Calculated properties

| formula | symmetry | theory | me* [mₑ] |
|---|---|---|---|
| Ac(OH)2Cl | Pnma, #62 | r2SCAN | 0.42 |
| Bi(CO3)F | P-62m, #189 | r2SCAN | 0.98 |
| CH3NH3F | R3m, #160 | r2SCAN+rVV10 | 0.94 |
| CdIn4Sb4Se | R3m, #160 | HSE06 + spin-orbit coupling | 0.03 |
| Cs2SiCl5F | I4mm, #107 | r2SCAN+rVV10 | 0.67 |
| LaInMo2O8 | P-3m1, #164 | r2SCAN+U | 1.70 |
| Ba3Bi2F12 | P1, #1 | r2SCAN | 2.10 |
| Cs3AcU2Te6 | C2/m, #12 | r2SCAN+rVV10 | 0.43 |